Simulation summary

According to PBEsol, orthorhombic Ga3AlNBi3 (space group Pmm2) has a calculated electronic band gap of 0.00 eV.

At the ωB97X level, trigonal RbCdSbCl6 (space group P312) shows a calculated electronic band gap of 8.76 eV.

In the lab, MoSe2 (layer-type, P63/mmc) at ambient pressure shows a band gap of 1.1 eV. According to HSE06+D3, hexagonal molybdenum diselenide (space group P-6m2) (at 4 gigapascals) has a calculated electronic band gap of 1.19 eV.

Experiment gives YN (Fm-3m) a band gap of 1.5 eV. According to r2SCAN, B1 yttrium mononitride has a calculated electronic band gap of 0.60 eV.